Computed values

1. zinc-blende indium(III) phosphide (F-43m), vacant phosphorus site (Vac_P), charge +1: r2SCAN (remark: such values missed their lab check, which had only other elements; one k-point can split like atoms by about 0.3 eV) initial-state P 2p binding-energy shift from the perfect crystal (mean over 4 atoms 4.2 Å from the defect's centre, the higher in value of 2 sorts there) 0.41 eV